First-principles data

With r2SCAN+rVV10, we obtain for a substrate-free ZrO2 film 6 cation layers thick, cut parallel to the (110) plane of the tetragonal P42/nmc crystal (indexed on a 3.6 × 3.6 × 5.2 Å cell, in-plane lattice relaxed, with areas as cut, bare) (remark: not checked against measurements) a layer-averaged bond length for cation layer 1 (layer 1 outermost, both faces averaged) of 2.073 Å, a layer-averaged bond length for cation layer 2 (layer 1 outermost, both faces averaged) of 2.149 Å and a layer-averaged bond length for cation layer 3 (layer 1 outermost, both faces averaged) of 2.159 Å.